Calculated properties

* Mg3CdTe4 (P-43m), interstitial K atom (K_i), atomically ordered alloy: HSE06 dNN(K–Mg) at q = +1 3.08 Å